Computed values

According to r2SCAN+rVV10, an inhibitor layer of benzotriazole (bound by benzotriazole + OH* → C6H4N3* + H2O) on amorphous Al2O3 with 7.2 OH/nm² (A = 1.11 nm², θ = 0.9 molecules nm⁻²) (remark: one patch of a glass that a learned potential made; the slab has a lower form) has a mean interatomic distance of the N-Al bonds to the surface of 1.99 Å, a mean qB of the largest adsorbed fragment of each molecule of -0.88 e and a change in the cell's dipole moment from the uninhibited surface (positive if its positive end points outward) of 0.23 e Å.